AlGa2GdNiZn (Cmcm); r2SCAN+rVV10; net magnetic moment μ: 0.0 μB/atom
Sc2SnS (R-3m); PBE; net magnetic moment μ: 0.0 μB/atom